{"formula": "HfO2", "sg": "Pca21", "case": "Mg on Hf's site next to a vacancy of O", "xc": "DFT-HSE06", "remark": "the host may rearrange around Mg_Hf(0)", "complex binding energy (neutral defects, positive means attraction) [eV]": 6.93}